Simulation summary

[PET-MAD-S 1.6 (machine-learned potential)] orthorhombic In3Se2 (Fdd2), (100) slab, 6.1 Å thick film: surface energy σ = 0.18 J/m2
[r²SCAN] FePt2Ni8, (100) film, about 12 Å thick (on the ordered crystal's own axes), with Co for the outermost Pt: net magnetic moment μ = 1.02 μB/atom
[r²SCAN] Sc9ZrAl2 (P4/mmm): density of states within about 0.4 eV of the Fermi energy = 1.246 states/eV per atom
[GGA-PBEsol] cubic BiAg4Sb (F-43m), V_Ag[0] center, 24-atom supercell: density of states within about 0.4 eV of the Fermi energy = 0.387 states/eV per atom